First-principles data

Within the learned potential PET-MAD, at its own relaxed structure and not DFT's, Tl2HgF6 (space group P4/nmm) is found to have an equilibrium volume V_0 from a machine-learned potential of 19.55 Å^3/atom, a formation energy predicted by a machine-learning potential of -1.796 eV per atom and an energy relative to competing phases (MLIP) of 33 meV atom⁻¹.